Computed values

When a surface Mo atom (bonded to 2 O and 10 Mo, and to F of the adsorbate; 1.1 Å below the adsorbate-free surface's top heavy atom) beside reacted SiF4 (split into F3Si (on O) and F (on Mo)) on Mo(110), with half a layer of O in threefold hollows (2×1) (coverage 0.89 per nm²) is calculated with PBEsol ΔSCF on r²SCAN+rVV10 geometries (remark: its lab check passed, but had no case like this; other products may be lower), the Fermi-referenced Mo 3d5/2 XPS binding energy calibrated to a single measured peak is 228.31 eV and the Mo 3d5/2 BE shift from the substrate signal is 0.41 eV.